Calculated properties

| Formula | Case | Theory | Remark | Calculated mean energy of the second-lowest majority-spin Tl p level in the gap (above the valence band edge) [eV] | Calculated bottom of the second-lowest majority-spin Tl p level in the gap (above the valence band edge) [eV] | Calculated top of the second-lowest majority-spin Tl p level in the gap (above the valence band edge) [eV] | Filling of the second-lowest majority-spin Tl p level in the gap [%] | Share on Tl of the second-lowest majority-spin Tl p level in the gap [%] |
|---|---|---|---|---|---|---|---|---|
| SiC (polytype 4H, P63mc) with 7.6×10²⁰ cm⁻³ of Tl impurities at 1.56% occupancy of the C sublattice | ordered array of neutral impurities on hexagonal (h) sites, 4 nearest-neighbor Si, pure host's r2SCAN lattice, local symmetry 3m, spin-orbit coupling neglected | HSE06 on r2SCAN geometries | not checked against measurements; another form is close in energy, and other methods may prefer it | 1.64 | 1.59 | 1.72 | 100 | 30 |